PdAgZn (I4mm) was studied in AM05, where its formation energy equals -0.28 eV per atom. Within HISS, Ga4AlAs3Sb2 (R3m) (-2.4% (10-10) biaxial strain) is found to have a volume of 23.9 Å³ per atom. Mo2Sn3Si (Fmm2) was studied in hybrid DFT (HSE06), where its volume equals 19.1 Å³ per atom. Within DFT (LDA), RbKLaYO4 (P2/m) is found to have a hole mass (harmonic mean over directions) of 1.108 m_e, a shear modulus (Hill average) of 47.27 GPa, a Young's modulus (Hill average) of 120.1 GPa, a highest zone-centre vibration of the computed cell of 489.4 cm⁻¹, an energy of mixing from K2LaYO4 and Rb2LaYO4 in the P2/m structure of 0.173 meV/atom and a Poisson's ratio (Hill average) of 0.270. Within HSE12s, YIn2Al (P4/mmm) is found to have a shear modulus (Hill average) of 37.45 GPa, a Young's modulus (Hill average) of 94.02 GPa, an elastic constant C11 of 118.1 GPa, an elastic constant C12 of 36.69 GPa, an elastic constant C13 of 39.65 GPa and an elastic constant C33 of 108.4 GPa. Within r²SCAN+D3(BJ), solid hydrogen peroxide (HO) (P4_12_12) (+2.4% (110) biaxial strain) (remark: without LO-TO splitting) is found to have a highest zone-center phonon of 3377 cm⁻¹. Within DFT (PBEsol), ScSb2O4Cl (P4/mmm) is found to have a hole mass (harmonic mean over directions) of 0.675 m_e, a shear modulus (Hill average) of 52.31 GPa, a Young's modulus (Hill average) of 132.1 GPa, an elastic constant C11 of 207.9 GPa and an elastic constant C12 of 127.7 GPa. Within DFT (PBEsol), CuCrSe2 (R3m) (external pressure of 5 GPa) is found to have a lowest optical phonon at the zone centre (negative if imaginary) of 89.00 cm⁻¹. Within AM05, Nb3Pd2 (I4/mmm) (+3% biaxial strain parallel to (001), zero out-of-plane strain) is found to have a density of states within about 0.2 eV of the Fermi level of 0.885 states/eV per atom. LiTaIrAl (F-43m) was studied in DFT (PBEsol), where its bulk modulus equals 191 GPa. Within DFT (r2SCAN), Cs2AgCl7 (I4/mmm) (remark: doubtful) is found to have a mean electronic relative permittivity of 4.791 and a long-wavelength refractive index (mean over directions) of 2.189. Within DFT (PBEsol), Zn3HgW2O8 (P1) (ε_[001] = -2.4%, uniaxial) (remark: without LO-TO splitting) is found to have a highest zone-center phonon of 903 cm⁻¹.